Within PET-OMAD-S+D3(BJ) (machine-learned potential), MgZn2S3 (No. 156) (+2% biaxial strain parallel to (0001)) (remark: without LO-TO splitting) is found to have a top optical phonon of 380 cm-1. ordered Mg0.5Zn0.5Te (No. 166) was studied in PET-OMAD-S (machine-learned potential), where its energy of formation equals -0.47 eV/atom. In2Ga2AsSb3 (R3m) was studied in GGA-PBE, where its density of states within about 0.2 eV of the Fermi level equals 0.078 states/eV per atom. CoZnTe2 (No. 115) (+3% biaxial strain parallel to (001)) was studied in GGA-PBEsol, where its volume equals 26.0 Å³/atom. Within r²SCAN+rVV10, W2As3 (C2/m) (+0.8% uniaxial strain along [100]) is found to have a density of states within about 0.2 eV of the Fermi level of 0.349 states/eV per atom. Within SevenNet-0 (machine-learned potential), Sr2HfTiO6 (Amm2) (+1.5% shear strain between [001] and [100]) is found to have an energy relative to the unstrained cell of 0.692 meV/atom and a shear stress of 1.098 GPa. Within GGA-PBE, ordered Hf0.5Ti0.5O2 (No. 30) (+1.2% biaxial strain parallel to (001)) is found to have a mean electron mass of 1.95 m_e. Within LDA, AuMnC2O6 (R-3) is found to have a volume of 10.2 Å³/atom.